gas-phase reaction [Li(NH2)]2 → 2 Li(NH2) by r²SCAN-D4//PBE0-D3(BJ) (remark: not checked against measurements) => dissociation enthalpy at 298 K 252.1 kJ mol⁻¹
the gas-phase reaction [SrEt2]2 → 2 SrEt2 by ωB97M-V//PBE0-D3(BJ) (remark: not checked against measurements) => dissociation enthalpy at 298 K 238.6 kJ mol⁻¹, Gibbs free energy of reaction at 298 K and 1 bar 186 kJ mol⁻¹, Gibbs free energy of reaction at 500 K and 1 bar 149 kJ mol⁻¹, Gibbs free energy of reaction at 700 K and 1 bar 113 kJ mol⁻¹
gas-phase reaction [Zn(iPr)2]2 → 2 Zn(iPr)2 by ωB97M-V//PBE0-D3(BJ) (remark: not checked against measurements; the dimer is a loose pair) => dissociation enthalpy at 298 K 32.3 kJ mol⁻¹, Gibbs free energy of reaction at 298 K and 1 bar -24 kJ mol⁻¹, Gibbs free energy of reaction at 500 K and 1 bar -66 kJ mol⁻¹, Gibbs free energy of reaction at 700 K and 1 bar -107 kJ mol⁻¹
gas-phase reaction [InH2Br]2 → 2 InH2Br by ωB97M(2)//PBE0-D3(BJ) (remark: not checked against measurements) => dissociation enthalpy at 298 K 122.7 kJ mol⁻¹